Simulation summary

TiNb2CN2 (#156) by r²SCAN => mean atomic volume 10.5 Å3/atom
Sn3Zn2CdS3Se3 (#157) by r²SCAN => theoretical density 4.439 g/cm^3, mean NN distance 2.524 Å, unit-cell edge length a 7.006 Å, unit-cell edge length c 8.206 Å, avg. NN distance at the Sn site (4 neighbors) 2.907 Å
WSiC2 (P-4m2) by PET-MAD-S 1.6 (machine-learned potential) => mean atomic volume 11.6 Å3/atom
tetragonal LaOF (#129), ε_[110] = -1.2%, uniaxial by PBEsol (remark: without LO-TO splitting) => maximum zone-center phonon frequency (no LO-TO splitting) 491 1/cm